First-principles data

compound & symmetry & case & theory & remark & result \\
\hline
orthorhombic CsSe3TbZn & Cmcm & zinc on the terbium site (Zn_Tb) & DD-RSH-CAM & 4f levels left out & (+/-) charge transition level above the VBM 1.12 eV; (+/-) charge transition level below the CBM 2.46 eV \\
Ti0.75Zr0.25O2 & Pbca & random alloy & HSE06 & - & calculated energy gap 4.13 eV \\
Ta3Mo5 & Immm & (001) surface, ending in TaMo over TaMo and TaMo & r2SCAN & - & work function Φ 4.66 eV \\
Fe2Mn0.5V0.5Al & I4mm & random-alloy phase & r2SCAN & - & E_mix 31.7 meV atom⁻¹; regular-solution interaction parameter 0.508 eV per shared site; net magnetic spin moment μ_spin 0.00 Bohr magnetons per atom; density ρ 6.51 g cm⁻³; relative excess volume V^E/V_Vegard 0.6 % \\
CuAu-ordered AsGa2P & - & oxygen on the arsenic site (O_As) & r²SCAN with HSE06 band edges & - & (+/-) charge transition level above the VBM 0.90 eV; (+/-) charge transition level below the CBM 1.00 eV \\
(10-11) C36 Laves phase HfZn2 surface & - & outermost layer Zn, subsurface Hf & r2SCAN & - & work function Φ 3.89 eV \\
zinc oxide & - & migration of the aluminum interstitial, triply positive & RPA+ on HSE06's orbitals & In r2SCAN a form with the displaced host atom further from the guest, or the host further rearranged, lies up to 0.3 eV below the lowest compact form; this method missed its lab check & migration barrier in the (0 0 1) plane 1.70 eV \\
δ-WN & P-6m2 & dilute P solute & r2SCAN & it replaces N; with a chemical potential of -0.94 eV for the replaced atom & heat of solution ΔH_sol from the pure element 0.16 eV \\
(20-1) monoclinic Al2Ca4O11Si2 surface & C2 & outermost layer a half layer of Ca, subsurface O & r2SCAN & - & average surface energy of the two slab faces 0.95 J/m^2; occupied surface-state level above the bulk VBM 0.16 eV; depth of empty surface states below the conduction band minimum 1.23 eV; mean direction-averaged surface stress (tensile positive) 0.9 N/m \\
orthorhombic yttrium scandate & Ibca & scandium self-interstitial (Sc_i), in the growth environment that most promotes this defect & r²SCAN with HSE06 band edges & - & defect formation energy at the valence band maximum (q = -3) 18.91 eV \\
tetragonal calcium tungstate & - & calcium vacancy diffusion, ion charge: 2, path: the easiest & HSE06 on a learned potential's paths & - & E_m 1.85 eV \\
beta-lead(II) oxide & - & interstitial lithium atom (Li_i) & r²SCAN+rVV10 with HSE06 band edges & - & number of unpaired electrons per defect of charge +1 0.00; number of unpaired electrons per defect of charge 0 1 \\
cubic O8SnSr6 & Fm-3m & oxygen self-interstitial (O_i) & HSE06 & - & (+/0) charge transition level above the VBM 0.86 eV; (+/0) charge transition level below the CBM 3.11 eV; (0/-) charge transition level above the VBM 2.90 eV; (0/-) charge transition level below the CBM 1.07 eV; (-/2-) charge transition level above the VBM 3.31 eV; (-/2-) charge transition level below the CBM 0.66 eV \\
gallium arsenide & - & carbon–vacancy complex (C_As–V_As) & HSE06 & - & (2+/0) charge transition level above the VBM 0.28 eV; (2+/0) charge transition level below the CBM 1.07 eV; (0/2-) charge transition level above the VBM 1.12 eV; (0/2-) charge transition level below the CBM 0.23 eV \\
beta-lithium orthotantalate & - & neutral lithium vacancy (V_Li), at (0.19, 0.12, 0.89), Wyckoff 8f, μ_Li at the Li-rich limit & r2SCAN & - & formation enthalpy 5.29 eV \\
triclinic CuPSe5Ti & P-1 & aluminum on the titanium site (Al_Ti), Wyckoff position 2i (0.23, 0.5, 0.5) & r²SCAN+rVV10 with HSE06 band edges & further charges may be stable & number of unpaired electrons per defect of charge 0 1; number of unpaired electrons per defect of charge -1 0.00 \\